Computed values

MACE-MPA-0 (machine-learned potential) run on ScRhAs in P-62m, hexagonal, (10-10) surface, t_film = 17.0 Å finished: surface energy = 1.42 J/m2
SevenNet-l3i5 (machine-learned potential) run on CdZn2S2Te in Imm2, orthorhombic, substitutional Br impurity at the Te site, 1 of 5 replaced finished: substitution energy = -0.70 eV
DFT-r2SCAN run on Zn3Mo2O9 in P21/m, W substituting for Zn (site 2 of 3), 1 in 6 finished: net spin moment of the cell = 1.999 μB
DFT-r2SCAN run on Si6C5Ge in C222, orthorhombic, neutral missing Si atom (3-fold site), 48-atom supercell, elemental reference states finished: formation energy = 1.38 eV
DFT-PBEsol run on Fe2Co2Al7 in C2/m, monoclinic, (010) surface, t_film = 3.7 Å finished: density of states within about 0.2 eV of the Fermi level = 0.924 states/eV per atom, spin polarisation near the Fermi level = -16.38 %, largest spin moment on one atom = 1.413 μB
DFT-PBEsol run on Zr4Zn2In5 in P2/m, monoclinic, substitutional Hg impurity at the Zn site, dopant: Hg, 16.7% finished: density of states within about 0.4 eV of the Fermi level = 0.492 states/eV per atom
DFT-r2SCAN run on SrMnF6 in R-3m, rhombohedral finished: largest spin moment on one atom = 2.565 μB
SOGGA run on HgZn5Se3Te3 in P3m1, trigonal, substitutional P impurity at the Se site (site 2 of 3), 1 of 12 replaced finished: calculated widest gap near the Fermi level = 0.536 eV, calculated gap between filled and empty levels = 0.000 eV
WC run on CsSrBi in P4/nmm, tetragonal (remark: doubtful) finished: hole mass (harmonic mean over directions) = 0.967 m_e
DFT-PBEsol run on PbS2 in Pnnm, (100) surface, 10.8 Å film finished: ionization potential = 4.54 eV
DFT-PBEsol run on σ-Ni2P2O7 in P21/c, monoclinic, (010) surface, t_film = 4.9 Å (remark: not the ground state) finished: electron affinity = 6.06 eV
DFT-PBEsol run on BaMnRhP2 in I-4m2, tetragonal finished: formation energy = -0.97 eV/atom
r2SCANh run on Mg3CdHgSeTe4 in P1, triclinic (remark: doubtful: it includes the strain energy of another functional's geometry) finished: energy of mixing from Cd4HgSeTe4 and Mg4HgSeTe4 in the I-4 structure = 0.232 meV/atom
r2SCAN+SOC run on LaSc3Al8 in Cm, monoclinic, neutral missing Al atom (site 4 of 4), 36-atom supercell, elemental reference states (remark: doubtful: it includes the strain energy of another functional's geometry) finished: formation energy = 1.99 eV
BEEF-vdW run on Ba2AuO2I in R-3m, (11-20) surface, 4.3 Å film finished: electron affinity = 2.08 eV
rev-vdW-DF2 run on Si4CGe3 in P3m1, trigonal, (11-20) surface, t_film = 7.4 Å finished: calculated smallest direct gap = 0.677 eV
DFT-r2SCAN run on TiNb10 in C2/m, monoclinic, substitutional Ta impurity at the Nb site (site 1 of 5), 1 of 30 replaced finished: lattice constant a = 13.61 Å, lattice constant b = 4.688 Å, lattice constant c = 7.145 Å, mean distance from the doped site to its 8 nearest neighbours = 2.868 Å, change in volume per atom = 0.020 %
DFT-PBEsol run on CoPTe in P21/c, monoclinic, (010) surface, t_film = 5.8 Å finished: ionization potential = 4.81 eV
DFT-HSE06 run on Zr2Ga in P63/mmc, hexagonal, neutral missing Ga atom, supercell size: 36 atoms, chemical potential limit: Ga-rich (remark: doubtful: it includes the strain energy of another functional's geometry) finished: formation energy = 3.82 eV
DFT-HSE06 run on SrInAlGe2 in P3m1, trigonal, (11-20) surface, t_film = 8.7 Å finished: calculated smallest direct gap = 0.404 eV
r2SCAN+rVV10 run on Ag5Se in P-62m, hexagonal, substitutional S impurity at the Se site, 1 of 6 replaced finished: density of states within about 0.4 eV of the Fermi level = 0.207 states/eV per atom
DFT-HSE06 run on Ti6VMoC4 in R3m, rhombohedral finished: density of states within about 0.4 eV of the Fermi level = 0.516 states/eV per atom
DFT-HSE06 run on Sc2InAl3N6 in P-3m1, trigonal, substitutional B impurity at the Al site (site 2 of 2), 1 of 12 replaced (remark: doubtful: it includes the strain energy of another functional's geometry) finished: substitution energy = 4.48 eV
DFT-r2SCAN run on BaIrO3 in P63mc, (10-10) surface, 14.8 Å film finished: mean distance to the nearest neighbour = 2.160 Å, distance between the film's outermost nuclei = 13.11 Å, shortest distance between two atoms = 2.000 Å